formula	symmetry	method	result
Cs8At3Cl4	#12	r2SCAN+rVV10	net moment 0.07 μB/atom
La6As3Te2Se	#12	r2SCAN+rVV10	states at Fermi level with spin-orbit coupling 0.42 per eV per atom
Hf2Pt3Au	P4mm	r²SCAN	states at the Fermi level per eV per atom of its element (Hf 5d) 0.35; states at the Fermi level per eV per atom of its element (Pt 5d) 0.10; states at the Fermi level per eV per atom of its element (Au 5d) 0.022
Ba2Cu(BO3)2	#12	r²SCAN	elastic constant (C11) 70.4 GPa; elastic constant (C12) 56.3 GPa; elastic constant (C13) 42.2 GPa; elastic constant (C22) 278 GPa; elastic constant (C23) 63.6 GPa; elastic constant (C33) 131 GPa
CaCoP	#12	r²SCAN	interband ε2 (3 eV) 5.4; interband ε2 (5 eV) 6.0
V2SeS3	Pm	r2SCAN+rVV10	log moment slope with log volume 0.54; hydrostatic bulk modulus 34.1 GPa
Sr2CoScO5	P21	HSE	theoretical band gap 3.43 eV
Mo8P5	#6	r²SCAN	mean interband ε2 from 800 to 2500 nm 50